DFT results

* cubic InP [F-43m], relaxed shear on the (111) plane in the [11-2] direction at a fixed hydrostatic pressure of −2 GPa, stress and strain measured from equilibrium at that pressure: r²SCAN strain perpendicular to the slip plane at a shear strain of 1.4% 0.0 %, strain perpendicular to the slip plane at a shear strain of 3.5% 0.0 %, strain perpendicular to the slip plane at a shear strain of 7% 0.0 %, strain perpendicular to the slip plane at a shear strain of 10.5% 0.0 %, strain perpendicular to the slip plane at a shear strain of 14% 0.0 %, strain perpendicular to the slip plane at a shear strain of 17.5% -0.1 %
* β-Si₃N₄(10-10) after exchange of 4.5 N/nm² for Cl at a Cl:N ratio of 3:1, starting from the bare surface, lateral cell area of 1.32 nm²: r²SCAN+rVV10 (remark: a rebuilt layer, which a real surface needn't reach; from a provisional projection) average ICOHP of the intact Si–N back bonds before surface modification (lifted surface Si bonded to 2 added Cl) -8.59 eV, mean ICOHP of unbroken Si–N backbonds after surface modification (lifted surface Si bound to 2 added Cl) -7.65 eV